Calculated properties

According to HSE06 on r2SCAN geometries, cubic SrTiO₃ (Pm-3m) containing 2.1×10²¹ cm⁻³ substitutional Ce on Ti sites (12.5% site fraction) (periodic dopants in the neutral charge state, lattice vectors of the r2SCAN-relaxed undoped host, spin-orbit effects omitted) (remark: not checked against measurements; forms that distort the whole host were lower) has a mean energy of the Ce f level in the conduction band (above the valence band edge) of 5.55 eV, a bottom of the Ce f level in the conduction band (above the valence band edge) of 5.07 eV, a top of the Ce f level in the conduction band (above the valence band edge) of 6.14 eV, a filling of the Ce f level in the conduction band of 0.0 % and a share on Ce of the Ce f level in the conduction band of 65 %.